Q: What does Hartree-Fock give for TaCrSrBaO6 (space group F-43m, #216) (remark: not the ground state)?
A: The Voigt–Reuss–Hill shear modulus is 124.3 GPa, the modulus of elasticity (Hill average) is 304.7 GPa, the largest normal-mode wavenumber at the simulation cell's Brillouin-zone center is 895.8 cm⁻¹, the largest on-site spin moment is 2.754 Bohr magnetons, the ΔH_mix relative to Sr2CrTaO6 (I4/m) and Ba2CrTaO6 (I4/m) is 8.487 meV/atom and the Poisson's ratio (Hill) is 0.226.

Task: estimate the HSE06 result for AgCuAl2Se4 (space group I-42m).
Answer: E_f -0.76 eV atom⁻¹